* intermetallic UPdAl [P6̄2m]: DFT-r2SCAN magnetic moment per atom 0.9 μ_B/atom
* intermetallic Fe₅Pt₃ [I4̄m2], at 3 GPa: DFT-PBEsol magnetic moment per atom 1.8 μ_B/atom
* Co2Pt2PdMn2Ni [C2/m]: N12 magnetic moment per atom 1.5 μ_B/atom
* intermetallic Ti₂Mo₅Co [Pmmm], +3% uniaxial strain along [100], other dimensions held: HSEsol magnetic moment per atom 0.2 μ_B/atom
* Ti4CrN5 [I4/mmm]: DFT-PBEsol magnetic moment per atom 0.2 μ_B/atom
* intermetallic LuCo [R3̄m]: DFT-r2SCAN magnetic moment per atom 0.5 μ_B/atom
* manganese cobalt nitride Mn₂CoN [P6̄m2], on the lattice of Mn2IrN: DFT-PBEsol magnetic moment per atom 0.7 μ_B/atom
* neptunium cobalt silicide NpCo₂Si₂ [I4/mmm]: OFR2 (remark: not the ground state) magnetic moment per atom 0.8 μ_B/atom
* intermetallic Sc₂CrIr₉ [P4/mmm]: DFT-PBEsol magnetic moment per atom 0.0 μ_B/atom
* intermetallic CoIr₃ [I4/mmm]: DFT (LDA) magnetic moment per atom 0.0 μ_B/atom
* OsS2Cl12 [C2/m], on the lattice of OsS2Br12: HISS magnetic moment per atom 0.1 μ_B/atom
* Sr3MgFe2O9 [P-3m1], -1.5% biaxial strain in the (0001) plane: DFT-HSE06 magnetic moment per atom 0.0 μ_B/atom